Computed values

According to PBEsol, hexagonal Zr3CoNi2Al3 [#189] (remark: without LO-TO splitting) has a highest Γ-point phonon frequency of 338 cm^-1.